DFT results

Compound	Space group	System	Theory	Remark	Result
zircon-type LuVO4	I41/amd	at 300 K	r²SCAN	-	median mean free path of heat-carrying phonons 28 nm; median vg of heat-carrying phonons 2.8 km/s; median phonon scattering time for heat-carrying modes 8.5 ps
BaMg2Al2N4	No. 8	conduction electrons	r²SCAN + SOC	-	peak relaxation-time-normalized power factor at 300 K 7.1 ×10¹⁰ W/(m K² s); peak relaxation-time-normalized power factor at 600 K 22 ×10¹⁰ W/(m K² s); peak relaxation-time-normalized power factor at 900 K 38 ×10¹⁰ W/(m K² s)
LaNiB3O7	No. 67	at T = 300 K	r²SCAN+U	-	median mean free path of heat-carrying phonons 43 nm; median vg of heat-carrying phonons 3.8 km/s; median phonon scattering time for heat-carrying modes 12 ps
MnGaTaO6	No. 102	-	r²SCAN+U and HSE06	-	ε(0) 24
orthoferrite TbFeO3	-	-	r²SCAN+U	without LO-TO splitting	top zone-centre optical mode 653 1/cm
BiIn2GaS6	No. 11	conduction electrons	r²SCAN + SOC	-	thermopower at 300 K for a doping level of 1e+18 cm⁻³ -513 μV K⁻¹; thermopower at 300 K for a doping level of 1e+19 cm⁻³ -317 μV K⁻¹; thermopower at 300 K for a doping level of 1e+20 cm⁻³ -138 μV K⁻¹; thermopower at 300 K for a doping level of 1e+21 cm⁻³ -46 μV K⁻¹
Zr4CO	No. 30	-	r²SCAN	-	shortest Zr–C distance 2.29 angstrom; shortest Zr–O distance 2.29 angstrom
LaPdCuGe2	No. 119	-	r²SCAN	-	a-axis resistivity at 300 K 21 μΩ-cm; electrical resistivity along the c axis at 300 K 11 μΩ-cm